With r2SCAN+rVV10, we obtain for a perovskite cell of 8 SrZrO$_{3}$ units with 2 of its zirconium atoms replaced by hafnium (SQS, no configurational averaging, zero stress, space group: P21/m) (remark: not checked against measurements) a ⟨Sr–X⟩ bond length of 2.675 Å, a d$_{min}$ of Sr bonds of 2.503 Å, an effective coordination number of Sr of 7.9, a maximum Sr displacement from the ideal position of 0.18 Å, a ⟨Hf–X⟩ bond length of 2.082 Å and a d$_{min}$ of Hf bonds of 2.080 Å.

Calculations on SrZrO$_{3}$ (perovskite, 8 f.u.) with 1 La-for-Sr and 1 Na-for-Sr substitutions (cell relaxed to zero stress, most favorable configuration found, in space group Pm) with r2SCAN+rVV10 (remark: not checked against measurements) yield a ⟨Sr–X⟩ bond length of 2.653 Å, a d$_{min}$ of Sr bonds of 2.483 Å, an effective coordination number of Sr of 7.7, a maximum Sr displacement from the ideal position of 0.25 Å, a ⟨La–X⟩ bond length of 2.559 Å and a d$_{min}$ of La bonds of 2.422 Å.

With r2SCAN+rVV10, we obtain for layered perovskite Sr$_{5}$Ti$_{4}$O$_{13}$ (Ruddlesden-Popper) with 1 La in place of Sr and 1 Al in place of Ti for every 2 formula units (relaxed to zero stress, lowest-energy configuration sampled, SG C2) (remark: not checked against measurements) a ⟨Sr–X⟩ bond length of 2.698 Å, a d$_{min}$ of Sr bonds of 2.458 Å, an effective coordination number of Sr of 10.3, a maximum Sr displacement from the ideal position of 0.09 Å, a ⟨La–X⟩ bond length of 2.674 Å and a d$_{min}$ of La bonds of 2.571 Å.

With r2SCAN+rVV10, we obtain for perovskite-structured SrZrO$_{3}$ with 1 vacancy on the Zr sublattice and 2 on the O sublattice per 8 f.u. (relaxed to zero stress, lowest-energy configuration sampled, SG P1) (remark: not checked against measurements; the perovskite cell is partly reconstructed) a ⟨Sr–X⟩ bond length of 2.592 Å, a d$_{min}$ of Sr bonds of 2.313 Å, an effective coordination number of Sr of 6.8, a maximum Sr displacement from the ideal position of 2.98 Å, a ⟨Zr–X⟩ bond length of 2.076 Å and a d$_{min}$ of Zr bonds of 1.922 Å.

Calculations on a perovskite cell of 8 SrTiO$_{3}$ units with co-substitution of 3 Sr by Nd and 3 Ti by Al (one SQS realization, zero-stress geometry, s.g. P1) with r2SCAN+rVV10 (remark: not checked against measurements) yield a ⟨Sr–X⟩ bond length of 2.687 Å, a d$_{min}$ of Sr bonds of 2.506 Å, an effective coordination number of Sr of 10.8, a maximum Sr displacement from the ideal position of 0.13 Å, a ⟨Nd–X⟩ bond length of 2.592 Å and a d$_{min}$ of Nd bonds of 2.458 Å.

With r2SCAN+rVV10, we obtain for monoclinic Sr:HfO$_{2}$ (space group P21/c) with 6.25% Sr on the cation sublattice, 3.12% compensating vacancies on the O sublattice and sequential dopant filling of adjacent cation layers perpendicular to the polar phase's c axis (unstrained Hf$_{30}$Sr$_{2}$O$_{62}$ supercell) a mean interatomic distance from Sr to its bonded neighbors of 2.361 Å and a mean interatomic distance from O to its bonded neighbors of 2.131 Å.

Calculations on a perovskite cell of 8 SrHfO$_{3}$ units with 1 of its hafnium atoms replaced by cerium (space group P-1, zero stress) with r2SCAN+rVV10 (remark: not checked against measurements) yield a ⟨Sr–X⟩ bond length of 2.672 Å, a d$_{min}$ of Sr bonds of 2.462 Å, an effective coordination number of Sr of 7.8, a maximum Sr displacement from the ideal position of 0.20 Å, a ⟨Hf–X⟩ bond length of 2.084 Å and a d$_{min}$ of Hf bonds of 2.047 Å.